Calculated properties

crystal  symmetry  case  method  remark  result
orthorhombic ordered In0.5Al0.5BP2  Pmm2  -  HSE06  -  computed min. direct gap 1.111 eV
monoclinic Ir5Co3Nb4  P2/m  -  r2SCAN  doubtful: the cell and its end members may not have kept one structure  mixing energy relative to NbCo2 and NbIr2 in the Fd-3m structure -144.5 meV/atom
monoclinic AlNaP2S6  C2  -  rVV10  -  volume 21.3 A^3/atom
monoclinic PdSiS3  C2/m  -  rVV10  -  compression modulus 30 GPa
CoNi2In3  P4/mmm  -  PBEsol  -  enthalpy of formation -0.05 eV/atom
orthorhombic ZnCa2O3  Cmc21  -  PBEsol  -  G_H 31.74 GPa; VRH Young's modulus 86.07 GPa; Hill-averaged Poisson ratio 0.356; longitudinal sound velocity v_l (polycrystalline) 6.191 km/s; transverse sound velocity v_t of the polycrystalline aggregate 2.928 km/s
monoclinic ordered In0.75Ga0.25P0.75As0.25  Pm  -2.25% biaxial strain in the (001) plane  LDA  -  energy difference ΔE with respect to the unstrained lattice 11.00 meV/atom; mean biaxial stress (tension positive) -3.217 GPa
tetragonal RhTa5  P4/mmm  -  PBEsol  -  lowest ω_opt(Γ) (< 0 if imaginary) 73.34 cm-1
TiNBr  R-3m  -3% uniaxial strain along [11-20]  r2SCAN+rVV10  -  energy difference ΔE with respect to the unstrained lattice 6.907 meV/atom; uniaxial tensile stress (negative in compression) -4.653 GPa
tetragonal Be4CdSSe4  I-4m2  -  r2SCAN  -  enthalpy of formation -0.90 eV/atom
monoclinic Sn2CSi  C2  -  HSE06  -  electronic DOS in a window of about ±0.2 eV centered on the Fermi energy 0.225 states/eV per atom
hexagonal CrP2  P-6m2  -  HSE06  doubtful  computed min. direct gap 0.588 eV